Calculated properties

| crystal | space group | functional | result |
|---|---|---|---|
| ScMgIr$_2$ | Fm-3m | DFT (r2SCAN) | imaginary dielectric function ε$_2$ (interband only) at 3 eV 9.2; imaginary dielectric function ε$_2$ (interband only) at 5 eV 14 |
| YbTa2B6 | P6/mmm | DFT (r2SCAN) | imaginary dielectric function ε$_2$ (interband only) at 0.5 eV 82; imaginary dielectric function ε$_2$ (interband only) at 0.75 eV 56; imaginary dielectric function ε$_2$ (interband only) at 1 eV 47; imaginary dielectric function ε$_2$ (interband only) at 1.25 eV 35; imaginary dielectric function ε$_2$ (interband only) at 1.5 eV 24; imaginary dielectric function ε$_2$ (interband only) at 2 eV 19 |
| antiperovskite Nd$_3$SnN | - | r2SCAN+rVV10 | imaginary dielectric function ε$_2$ (interband only) at 3 eV 13; imaginary dielectric function ε$_2$ (interband only) at 5 eV 9.8 |
| LuIrSi | Pnma | DFT (r2SCAN) | imaginary dielectric function ε$_2$ (interband only) at 0.5 eV 14; imaginary dielectric function ε$_2$ (interband only) at 0.75 eV 23; imaginary dielectric function ε$_2$ (interband only) at 1 eV 23; imaginary dielectric function ε$_2$ (interband only) at 1.25 eV 20; imaginary dielectric function ε$_2$ (interband only) at 1.5 eV 17; imaginary dielectric function ε$_2$ (interband only) at 2 eV 13 |
| Sr$_2$Pt$_4$GaGe$_3$ | P-4m2 | DFT (r2SCAN) | imaginary dielectric function ε$_2$ (interband only) at 3 eV 6.7; imaginary dielectric function ε$_2$ (interband only) at 5 eV 5.7 |
| BaCu$_2$Sn$_2$ | I4/mmm | DFT (r2SCAN) | imaginary dielectric function ε$_2$ (interband only) at 3 eV 9.3; imaginary dielectric function ε$_2$ (interband only) at 5 eV 6.6 |
| Ca2Ag4Al5 | Immm | DFT (r2SCAN) | imaginary dielectric function ε$_2$ (interband only) at 3 eV 12; imaginary dielectric function ε$_2$ (interband only) at 5 eV 4.5 |
| Al$_3$Te$_4$ | R-3m | r2SCAN+rVV10 | imaginary dielectric function ε$_2$ (interband only) at 3 eV 16; imaginary dielectric function ε$_2$ (interband only) at 5 eV 14 |
| D023 ZrAl3 | I4/mmm | DFT (r2SCAN) | imaginary dielectric function ε$_2$ (interband only) at 3 eV 17; imaginary dielectric function ε$_2$ (interband only) at 5 eV 14 |
| MgAu$_8$Ge$_2$ | C2/m | DFT (r2SCAN) | imaginary dielectric function ε$_2$ (interband only) at 0.5 eV 123; imaginary dielectric function ε$_2$ (interband only) at 0.75 eV 88; imaginary dielectric function ε$_2$ (interband only) at 1 eV 66; imaginary dielectric function ε$_2$ (interband only) at 1.25 eV 46; imaginary dielectric function ε$_2$ (interband only) at 1.5 eV 33; imaginary dielectric function ε$_2$ (interband only) at 2 eV 18 |
| SrAg4Al9 | I4/mcm | DFT (r2SCAN) | imaginary dielectric function ε$_2$ (interband only) at 3 eV 14; imaginary dielectric function ε$_2$ (interband only) at 5 eV 3.0 |
| Sc2ZnB2 | #65 | DFT (r2SCAN) | imaginary dielectric function ε$_2$ (interband only) at 0.5 eV 27; imaginary dielectric function ε$_2$ (interband only) at 0.75 eV 29; imaginary dielectric function ε$_2$ (interband only) at 1 eV 9.9; imaginary dielectric function ε$_2$ (interband only) at 1.25 eV 8.3; imaginary dielectric function ε$_2$ (interband only) at 1.5 eV 9.2; imaginary dielectric function ε$_2$ (interband only) at 2 eV 7.9 |
| ZrTa$_2$N | P4/nmm | DFT (r2SCAN) | imaginary dielectric function ε$_2$ (interband only) at 3 eV 10; imaginary dielectric function ε$_2$ (interband only) at 5 eV 9.2 |
| La2PtZn3 | Pmm2 | DFT (r2SCAN) | imaginary dielectric function ε$_2$ (interband only) at 0.5 eV 134; imaginary dielectric function ε$_2$ (interband only) at 0.75 eV 71; imaginary dielectric function ε$_2$ (interband only) at 1 eV 49; imaginary dielectric function ε$_2$ (interband only) at 1.25 eV 28; imaginary dielectric function ε$_2$ (interband only) at 1.5 eV 18; imaginary dielectric function ε$_2$ (interband only) at 2 eV 10 |
| RbPdH$_2$ | Cmcm | DFT (r2SCAN) | imaginary dielectric function ε$_2$ (interband only) at 0.5 eV 0.00; imaginary dielectric function ε$_2$ (interband only) at 0.75 eV 0.01; imaginary dielectric function ε$_2$ (interband only) at 1 eV 0.01; imaginary dielectric function ε$_2$ (interband only) at 1.25 eV 0.02; imaginary dielectric function ε$_2$ (interband only) at 1.5 eV 0.28; imaginary dielectric function ε$_2$ (interband only) at 2 eV 1.6 |
| Ag$_4$In | I4/m | DFT (r2SCAN) | imaginary dielectric function ε$_2$ (interband only) at 0.5 eV 68; imaginary dielectric function ε$_2$ (interband only) at 0.75 eV 39; imaginary dielectric function ε$_2$ (interband only) at 1 eV 14; imaginary dielectric function ε$_2$ (interband only) at 1.25 eV 7.0; imaginary dielectric function ε$_2$ (interband only) at 1.5 eV 4.7; imaginary dielectric function ε$_2$ (interband only) at 2 eV 6.4 |